Simulation summary

crystal  system  theory  remark  nearest-neighbor distance of the projectile at t = 34.9 fs [Å]  nearest-neighbor distance of the projectile at t = 51.2 fs [Å]  nearest-neighbor distance of the projectile at t = 65.7 fs [Å]  nearest-neighbor distance of the projectile at t = 80.3 fs [Å]
restructured form of amorphous SiO<sub>2</sub> with F  one impact of a neutral 35 eV Ar atom, θ = 0°, impact point 0.1 Å from the uppermost Si atom, impact parameter 0.89 Å to an F at +0.8 Å and 0.10 Å to an Si at −0.4 Å relative to the top, T<sub>s</sub> = 0 K, depth positive below the highest host atom, negative above  r2SCAN molecular dynamics  one trajectory, not a mean; a learned potential made the glass  1.80  2.48  3.15  3.71